compound & case & theory & remark & result \\
\hline
N abstraction from N$_{2}$O* forming NO* and N* on Ru(0001) functionalized with 2.5 acac per nm² & 1.59 nm² cell, acac: acetylacetonate & harmonic transition-state theory on optB88-vdW//rev-vdW-DF2 & the same calculation in rev-vdW-DF2 missed its lab check on clean surfaces' barriers & log10 of the rate constant of the forward reaction in s⁻¹ at 200 °C 11.8; log10 of the rate constant of the forward reaction in s⁻¹ at 300 °C 11.9; log10 of the rate constant of the forward reaction in s⁻¹ at 400 °C 12.1; log10 k$_{b}$ (s⁻¹ per site, unit coverages) at 300 °C -4.3; log10 γ (reaction probability per gas-phase collision with the surface, no blocking by the layer, 300 °C) 0.0 \\
amorphous oxide of In and Ga in the atomic ratio 1:2 & O atom (bonded to 3 Ga; 2.55 Å from the defect) at an O vacancy holding one H (charge +1; as H on metal; the missing O was bonded to 1 In and 2 Ga; nearest metals Ga at 1.9 Å, In at 2.2 Å, Ga at 2.3 Å, Ga at 3.1 Å and Ga at 3.7 Å) & r2SCAN meta-GGA & not checked against measurements; a learned potential made the glass; without the cell's charged background, about 0.2 eV higher per unit of positive charge; with the core hole its sign may differ & O 1s XPS binding energy shift (initial-state approximation) referenced to the mean of all O sites in the defect-free film 0.23 eV; initial-state chemical shift of the O 1s XPS binding energy from the same atom's defect-free value 0.18 eV \\
C on O's site near the interface of amorphous SiO2 on amorphous InGaZnO4 & 1.2 Å into the amorphous SiO2 from interface 1 & HISS & one site in one model; includes a wider rearrangement of the stack; an unsure charge correction; the same calculation in HSE06 missed its lab check & +4/+2 trap level above the valence band edge of amorphous InGaZnO$_{4}$ 3.12 eV \\
interstitial B atom at the Σ5 (310)[001] symmetric tilt boundary of fluorite-structured NiSi$_{2}$ & 0.92 nm² per solute atom & r2SCAN meta-GGA & not checked against measurements; on the faces it's nearly two separate defects; the fracture surfaces are metastable; the cut leaves faces that lie above the crystal's plain ones & Δ(2γ_int) per solute atom in the Rice-Wang model, solute in the as-cleaved position (negative = embrittling) 0.16 eV; solute-induced change in work of separation, without solute migration to a more stable surface site 0.03 J/m²; free-surface segregation energy from an interstitial site in bulk NiSi$_{2}$ (negative if bound), solute left where the cleavage finds it -3.22 eV \\
amorphous oxide of Ga and Zn in the atomic ratio 1:2 & O atom (bonded to 1 Ga and 3 Zn at 1.88 to 2.13 Å), pristine, quenched model 7 & r2SCAN meta-GGA & such values missed their lab check; a learned potential made the glass & ¹⁷O quadrupolar coupling constant C_Q 3.38 MHz; EFG asymmetry parameter η 0.20 \\
amorphous In-Ga-Zn oxide (In:Ga:Zn = 2:1:2) & O atom (bonded to 2 In, 1 Ga and 1 Zn; to 2 In and 1 Ga without the defect; 2.94 Å from the defect) at an O vacancy holding two H (charge 0; as two H on metals; the missing O was bonded to 1 In, 1 Ga and 1 Zn; nearest metals Ga at 1.7 Å, Zn at 2.1 Å, In at 2.2 Å, Zn at 3.4 Å and Ga at 3.5 Å) & r2SCAN meta-GGA & not checked against measurements; a learned potential made the glass; with the core hole its sign may differ & O 1s XPS binding energy shift (initial-state approximation) referenced to the mean of all O sites in the defect-free film 0.08 eV; initial-state chemical shift of the O 1s XPS binding energy from the same atom's defect-free value 0.10 eV \\
amorphous oxide of In and Ga in the atomic ratio 3:1 & In atom (neighbours O at 2.07, 2.15, 2.19, 2.29 and 2.32 Å; H at 1.86 Å; nearest metal In at 3.13 Å; 1.86 Å from the defect) at an O vacancy with one H 3.2 Å away (charge -1; as H on metal; the missing O was bonded to 4 In; the metals nearest to the vacant site are In at 1.8 Å, In at 1.8 Å, In at 2.4 Å, In at 3.8 Å and In at 3.8 Å) & LAK ΔSCF on r²SCAN geometries & not checked against measurements; a learned potential made the glass; metals trap two of the electrons, and in HSE06 such forms are almost never as stable as charge +1; without the cell's charged background, about 0.2 eV higher per unit of positive charge & ΔBE(In 3d) relative to the In mean in the defect-free film -0.41 eV \\
bare Pd(111) slab & surface Pd atom (bonded to 9 Pd, and to 2 C of the adsorbate; 0.3 Å above the adsorbate-free surface's top heavy atom) beside intact adsorbed Ru(EtCp)2, coverage = 0.95/nm2 & r²SCAN+rVV10 & partly dissociated, with a bond stretched by over 18% & minimum Pd–Pd bond length 2.71 Å; longest Pd–Pd bond length 2.99 Å; length of the shortest palladium–carbon bond to the adsorbate 2.17 Å; longest Pd–C(ads) bond length 2.45 Å \\